MgAu2Se4 [I41/a, no. 88]; MACE-MPA-0 (machine-learned potential); lowest ω_opt(Γ) (< 0 if imaginary): -65.89 cm-1
La4NiGa3 [Pmm2, no. 25]; PBEsol; lowest ω_opt(Γ) (< 0 if imaginary): -28.71 cm-1
YZnPO [R-3m, no. 166]; HSE06; lowest ω_opt(Γ) (< 0 if imaginary): 91.24 cm-1
TeS [P1, no. 1], -3% biaxial strain in the (001) plane, other dimensions held; r²SCAN (remark: doubtful: it relaxed to a cell whose proportions differ from the given one's by over 8%); lowest ω_opt(Γ) (< 0 if imaginary): 49.97 cm-1; orientationally averaged electronic relative permittivity ε_r,∞: 11.01; directionally averaged long-wavelength refractive index: 3.318